Calculated properties

r2SCAN gives Ba2PtCuSb2 (P-6m2) (-1.5% biaxial strain in the (0001) plane) a volume of 29.1 Å³/atom.
HSE06 gives Ba3SrRh2O9 (P-3m1) (at 6 GPa) a net moment of 0.27 μB/atom.
SevenNet-0 (machine-learned potential) gives Mg2AgGaSeO3 (Cm) an energy of formation of -1.58 eV/atom.
vdW-DF3-opt2 predicts that Li2Ba2AsBi (Amm2) (remark: doubtful: it includes the strain energy of another functional's geometry) has an energy relative to the P-6m2 order of -0.518 meV/atom.
r2SCAN gives TaNb2Ru8Co (Cm) (-1% biaxial strain in the (001) plane) a volume of 14.1 Å³/atom.
PBEsol gives InB7P6As2 (P3m1) a volume of 13.6 Å³/atom.
r2SCAN gives In4GaN5 (I4/m) (+0.8% uniaxial strain along [100]) an energy relative to the unstrained cell of 0.502 meV/atom and a uniaxial stress, positive in tension of 1.823 GPa.
r2SCAN predicts that UV2 (Fd-3m) has a volume of 16.0 Å³/atom.